DFT results

FeGeF7 [P42/mmc, #131] by r²SCAN+U+rVV10 → density 3.02 g/cm³, energy above competing phases 190 meV/atom
PtPd6Fe [Fm-3m, #225] by r2SCAN → density 12.55 g/cm³, energy above competing phases 38 meV/atom, cohesive energy 4.46 eV/atom, states at Fermi level 0.94 per eV per atom
Zr2CsF9 [I4/mcm, #140] by r²SCAN+rVV10 → density 3.82 g/cm³, cohesive energy 5.64 eV/atom
InZn3Si [Cmcm, #63] by r2SCAN → density 6.25 g/cm³, energy above competing phases 53 meV/atom, cohesive energy 2.25 eV/atom, states at Fermi level 0.28 per eV per atom
RuAuO2 [Cmc21, #36] by r2SCAN → density 11.02 g/cm³, energy above competing phases 52 meV/atom, cohesive energy 4.69 eV/atom, states at Fermi level 0.35 per eV per atom
V2TiC2 [Immm, #71] by r2SCAN → density 5.22 g/cm³, energy above competing phases 13 meV/atom, cohesive energy 6.58 eV/atom, states at Fermi level 0.36 per eV per atom
Ag2W5Mg3 [P4/nmm, #129] by r2SCAN → density 11.63 g/cm³, energy above competing phases 35 meV/atom, cohesive energy 5.13 eV/atom, states at Fermi level 0.34 per eV per atom
Zr4Ca3As3 [I4/mmm, #139] by r2SCAN → density 5.13 g/cm³, energy above competing phases 223 meV/atom, cohesive energy 4.57 eV/atom, states at Fermi level 0.36 per eV per atom
Mn2NF [P4/nmm, #129] by r2SCAN → density 5.48 g/cm³, energy above competing phases 210 meV/atom, cohesive energy 4.27 eV/atom, states at Fermi level 0.21 per eV per atom
Ca4O3 [P-3m1] by r2SCAN → density 2.92 g/cm³, energy above competing phases 45 meV/atom, cohesive energy 5.12 eV/atom, states at Fermi level 0.11 per eV per atom
ZnFeInO4 [P2/m] by r²SCAN+U → density 6.00 g/cm³
AgGaNb2S5 [P3m1] by r²SCAN+rVV10 → density 4.92 g/cm³, energy above competing phases 46 meV/atom, cohesive energy 4.89 eV/atom, states at Fermi level 0.31 per eV per atom
CdCsAs [P-6m2, #187], non-spin-polarized by r²SCAN+rVV10 → density 5.18 g/cm³, cohesive energy 2.25 eV/atom
CuPtSe2 [Immm] by r²SCAN+rVV10 → density 8.69 g/cm³, energy above competing phases 137 meV/atom, cohesive energy 4.12 eV/atom, states at Fermi level 0.72 per eV per atom
MnCo2Si [Cmcm, #63] by r2SCAN → density 7.62 g/cm³, energy above competing phases 57 meV/atom, cohesive energy 4.77 eV/atom, states at Fermi level 0.27 per eV per atom
Rh2OS2 [P21/c, #14] by r²SCAN+rVV10 → density 6.94 g/cm³, energy above competing phases 119 meV/atom, cohesive energy 4.77 eV/atom
Al2MoO6 [P-31m] by r2SCAN → density 4.89 g/cm³, energy above competing phases 83 meV/atom, cohesive energy 6.01 eV/atom
Sr2FeTaO6 [P21/c] by r²SCAN+U → density 6.73 g/cm³, energy above competing phases -48 meV/atom
TiMgTe [I4/mmm, #139] by r²SCAN+rVV10 → density 4.84 g/cm³, energy above competing phases 339 meV/atom, cohesive energy 3.43 eV/atom, states at Fermi level 0.54 per eV per atom
GeNbO4 [Pc, #7] by r2SCAN → density 5.52 g/cm³, energy above competing phases 103 meV/atom, cohesive energy 5.88 eV/atom
InWTi2 [P4/mmm, #123] by r2SCAN → density 9.41 g/cm³, cohesive energy 5.15 eV/atom, states at Fermi level 0.601 per eV per atom
VFeLa2O6 [P21/c, #14] by r²SCAN+U → density 6.55 g/cm³, energy above competing phases 6 meV/atom
GaNaTe2 [I4/mcm, #140] by r2SCAN → density 4.96 g/cm³, energy above competing phases 8 meV/atom, cohesive energy 2.83 eV/atom
Ni2PdCu2 [I4/mmm] by r2SCAN → density 9.84 g/cm³, energy above competing phases 80 meV/atom, cohesive energy 4.23 eV/atom, states at Fermi level 0.65 per eV per atom
MnLa2SrO6 [Pnma, #62] by r²SCAN+U → density 6.18 g/cm³, energy above competing phases 57 meV/atom
UAgSmO5 [C2/m, #12] by r2SCAN → density 8.40 g/cm³, states at Fermi level 0.309 per eV per atom
Re(NH3)2O(OH)2·2H2O [C2/m, #12] by r²SCAN+rVV10 → density 3.25 g/cm³, energy above competing phases 45 meV/atom, cohesive energy 3.83 eV/atom, states at Fermi level 0.04 per eV per atom
RuFe7O12 [P1, #1] by r²SCAN+U → density 5.55 g/cm³, energy above competing phases 35 meV/atom
RuTi2O7 [P21/c, #14] by r²SCAN+rVV10 → density 4.88 g/cm³, energy above competing phases 46 meV/atom, cohesive energy 6.01 eV/atom, states at Fermi level 0.11 per eV per atom
Ti2PtTe4 [P2/m, #10] by r²SCAN+rVV10 → density 7.22 g/cm³, energy above competing phases 87 meV/atom, cohesive energy 4.42 eV/atom, states at Fermi level 0.50 per eV per atom
Ga2Mg6O9 [C2/m, #12], non-spin-polarized by r2SCAN → density 4.33 g/cm³, cohesive energy 5.15 eV/atom
AlNiMn6Hf2Sc2 [P-3m1, #164] by r2SCAN → density 7.46 g/cm³, energy above competing phases 48 meV/atom, cohesive energy 4.28 eV/atom, states at Fermi level 0.72 per eV per atom